First-principles data

## Heusler MnCo2Ge, Lu substituting for Mn, substitution level 1/8
r²SCAN+rVV10 results
substitution energy: 0.62 eV

## SrZn5 in P6/mmm, No. 191, K substituting for Sr, substitution level 1/6
r²SCAN+D3(BJ) results
substitution energy: 1.68 eV

## RuRhZnSn in F-43m, No. 216, Ag substituting for Zn, substitution level 1/8
r²SCAN+D3(BJ) results
remark: doubtful: it includes the strain energy of another functional's geometry
substitution energy: 1.45 eV

## Sc2NbSi2 in P4/mbm, No. 127, W substituting for Sc, substitution level 1/12
DFT (PBEsol) results
substitution energy: 0.80 eV

## In2Al3P3As2 in Imm2, No. 44, Sn substituting for Al (site 2 of 3), substitution level 1/15
DFT (r2SCAN) results
substitution energy: 2.27 eV

## rutile vanadium dioxide, Ag substituting for vanadium, substitution level 1/8
DFT (PBEsol) results
substitution energy: 5.77 eV

## Hf3Co2Cu3 in P31m, Rh substituting for Co, 1 in 6
hybrid DFT (HSE06) results
substitution energy: -1.49 eV

## HfZr3S6 in C2/m, No. 12, Te substituting for S (site 2 of 2), substitution level 1/18
DFT (r2SCAN) results
remark: doubtful: the cells may differ in a second way, such as a distortion that only some of them made, so their differences needn't come from the stated change
substitution energy: 1.76 eV

## Mn2CoAl in F-43m, No. 216, Mg substituting for Mn (next to 4 Co and 4 Mn), substitution level 1/16
PET-OMat-S+D3(BJ) (machine-learned potential) results
substitution energy: 1.22 eV

## cotunnite HfO2 in Pnma, Fe substituting for Hf, 1 in 8
SOGGA11 results
substitution energy: 8.31 eV

## pyrite-type PdN2 in Pa-3, Ti substituting for Pd, 1 in 16
DFT (r2SCAN) results
substitution energy: -2.07 eV

## Ti3GaC in C2/m, Mg substituting for Ti (next to 1 C), 1 in 18
MS1 results
remark: doubtful: it includes the strain energy of another functional's geometry
substitution energy: 1.21 eV

## Sr2RhPtN in P4/mmm, No. 123, As substituting for N, substitution level 1/6
MACE-MPA-0 (machine-learned potential) results
substitution energy: 1.15 eV

## Ti3InN in R-3m, No. 166, S substituting for N, substitution level 1/7
SevenNet-l3i5 (machine-learned potential) results
substitution energy: 1.36 eV

## MgNiP in P63/mmc, No. 194, As substituting for P, substitution level 1/8
DFT (r2SCAN) results
substitution energy: 0.57 eV

## In4GaAlAs6 in C222, Sn substituting for In (site 1 of 2), 1 in 8
DFT (PBEsol) results
remark: doubtful: it relaxed to a cell whose proportions differ from the given one's by over 8%
substitution energy: 0.73 eV